At the r²SCAN level, orthorhombic Ni2Y4C5 (space group Pmm2) shows a compression modulus of 139 GPa.
According to r²SCAN, orthorhombic Co5Ti3 (space group Cmmm) has a shear modulus G of 81 GPa and a Young's modulus E of 210 GPa.
According to r2SCAN+U, MgTi5O10 (space group P21) has a magnetic moment of 0.00 Bohr magnetons per atom.
According to r²SCAN, Rh7As (space group Fm-3m) has a mean atomic volume of 13.8 A^3/atom.
According to r²SCAN, the (11-22) face of hexagonal Ti5Si3B (space group P63/mcm) has a vacuum work function of 3.88 eV.
At the r²SCAN level, monoclinic Nb2Te (space group C2/m) shows a theoretical bandgap of 0.00 eV.
At the r2SCAN+U level, Lu24Cu7CoO48 (space group P-1) shows a compression modulus of 167 GPa.
According to HSE06, triclinic RuBe8Cd15O24 (space group P1) has a theoretical bandgap of 0.78 eV.